Calculated properties

When Ba₂SnRuO₆ [C2/m] is calculated with MACE-MPA-0 (machine-learned potential), the softest optical mode frequency at q = 0 (negative if unstable) is 70.86 cm⁻¹.
When monoclinic Au<sub>3</sub>CuSn<sub>4</sub> [P2/m] (biaxial ε<sub>∥</sub> = -1.6%, (010) plane) is calculated with PBE, the V/N is 22.5 Å³/atom.
When BaSc2ZrS4 [C2/m] (+1.5% biaxial strain in the (001) plane) is calculated with MACE-MPA-0 (machine-learned potential), the V/N is 22.6 Å³/atom.
We ran PET-OMat-S (machine-learned potential) on trigonal Pb<sub>3</sub>GeSn<sub>2</sub> [P3m1] and found that its modulus of rigidity (Hill average) is 10.96 GPa, its VRH Young's modulus is 29.33 GPa, its second-order elastic constant C<sub>11</sub> is 47.27 GPa, its second-order elastic constant C<sub>12</sub> is 24.35 GPa, its second-order elastic constant C<sub>13</sub> is 18.73 GPa and its second-order elastic constant C<sub>33</sub> is 53.92 GPa.
When YGaN2 [R-3m] is calculated with TPSS, the V/N is 12.1 Å³/atom.
When hexagonal Ta<sub>5</sub>HfN<sub>6</sub> [P-62m] is calculated with PBEsol, the V/N is 11.4 Å³/atom.
We ran PET-OMAD-S (machine-learned potential) on tetragonal niobium monoarsenide [I4<sub>1</sub>md] and found that its softest optical mode frequency at q = 0 (negative if unstable) is 139.1 cm⁻¹.
We ran Stillinger-Weber (force field) on CdZnSeTe [Pmm2] and found that its V/N is 28.0 Å³/atom.
We ran PBEsol on rutile palladium(IV) oxide (pressure: 2 GPa) and found that its density of states within about 0.2 eV of the Fermi energy is 0.851 states/eV per atom.
We ran r2SCAN on monoclinic SnWO<sub>5</sub> [Cc] (remark: doubtful) and found that its average nearest-neighbor distance is 1.873 Å.
We ran PBE on tetragonal Cs<sub>2</sub>ClBr [P4mm] (biaxial ε<sub>∥</sub> = -1.5%, (001) plane) (remark: doubtful) and found that its direction-averaged hole mass m<sub>h</sub> (harmonic mean) is 1.801 m_0.
We ran PET-OMat-S (machine-learned potential) on rhombohedral Y<sub>3</sub>Sc<sub>3</sub>GaN<sub>7</sub> [R3m] (remark: without LO-TO splitting) and found that its top zone-centre optical mode is 596 cm⁻¹.
We ran r2SCAN on trigonal Mg<sub>5</sub>ZnTe<sub>6</sub> [P31m] and found that its theoretical density is 4.013 g/cm³, its average nearest-neighbor distance is 2.737 Å, its a-axis length is 7.845 Å, its lattice constant c is 7.396 Å and its ⟨d<sub>NN</sub>⟩ (Mg site, 4-fold coordination) is 2.795 Å.
When Pt3Pd [Cmmm] is calculated with AM05, the density of states within about 0.2 eV of the Fermi energy is 1.824 states/eV per atom.
When cubic TaCoW<sub>2</sub> [F-43m] (biaxial ε<sub>∥</sub> = +3%, (001) plane) is calculated with PBEsol (remark: not the ground state), the density of states within about 0.2 eV of the Fermi energy is 0.795 states/eV per atom, the Fermi velocity averaged over the Fermi surface is 2.679 10⁵ m/s, the near-E<sub>F</sub> spin polarization is 0.89 %, the maximum site-projected spin moment is 1.251 μB, the elastic strain energy is 27.62 meV per atom and the average in-plane stress (σ<sub>xx</sub> + σ<sub>yy</sub>)/2 (tensile > 0) is 10.06 GPa.
When monoclinic Ta<sub>8</sub>Nb<sub>2</sub>C<sub>5</sub> [C2/m] (ε_[100] = +3%, uniaxial) is calculated with PBEsol, the a-axis length is 19.44 Å, the b-axis lattice constant is 3.096 Å, the lattice constant c is 7.189 Å, the theoretical density is 13.52 g/cm³, the average nearest-neighbor distance is 2.176 Å and the shortest Ta nearest-neighbour distance is 2.172 Å.